Calculated properties

Formula  Method  Remark  Result
amorphous Si94Sr6 oxide  r²SCAN+rVV10  a learned potential made the glass  density 2.385 g/cm^3; modulus of elasticity 66.8 GPa; average coordination number of the cations 4.14; bond length (mean) 1.712 Å; formation energy per atom -2.98 eV per atom
a-GeAsSe (atomic ratio Ge:As:Se = 18:26:56)  r²SCAN  a learned potential made the glass  static dielectric constant ε0 11.8
amorphous Si70Al18B12 oxide  r²SCAN  a learned potential made the glass  static dielectric constant ε0 4.04
a-Hf–Sc–Al–O–N (27.1 at.% Hf, 11.3 at.% Sc, 2 at.% Al, 29.7 at.% O and 29.7 at.% N)  r²SCAN with HSE06's shift  a learned potential made the glass  calculated optical band gap (Tauc) 3.19 eV; optical constant n at 633 nm 2.446
a-Al–Si–O–N (20 at.% Al, 20 at.% Si, 39.6 at.% O and 20.4 at.% N)  r²SCAN  a learned potential made the glass  static dielectric constant ε0 7.78
a-Zn–Ga–In–Sn–O (30.5 at.% Zn, 9.1 at.% Ga, 3.2 at.% In, 2.7 at.% Sn and 54.4 at.% O)  r²SCAN  a learned potential made the glass  static dielectric constant ε0 12.7
a-Sn–In–Zn–Si–O (24.3 at.% Sn, 3.9 at.% In, 3.9 at.% Zn, 3.2 at.% Si and 64.7 at.% O)  r²SCAN  a learned potential made the glass  static dielectric constant ε0 14.6
a-Si–Al–Ca–O (18.4 at.% Si, 12.8 at.% Al, 6.4 at.% Ca and 62.4 at.% O)  r²SCAN+rVV10  a learned potential made the glass  density 2.629 g/cm^3; modulus of elasticity 83.1 GPa; average coordination number of the cations 4.42; bond length (mean) 1.861 Å; formation energy per atom -3.14 eV per atom